DFT results

[PBE] Mg5ZnO6 [C2/m]: shortest distance from Mg to its first shell of neighbours = 2.105 Å, longest distance from Mg to its first shell of neighbours = 2.134 Å
[PBEsol] Mg₂GeO₂Se₂ [Cm]: shortest distance from Mg to its first shell of neighbours = 1.915 Å, longest distance from Mg to its first shell of neighbours = 2.147 Å
[rev-vdW-DF2] Mg3GeO4 [Cm]: shortest distance from Mg to its first shell of neighbours = 1.982 Å, longest distance from Mg to its first shell of neighbours = 2.228 Å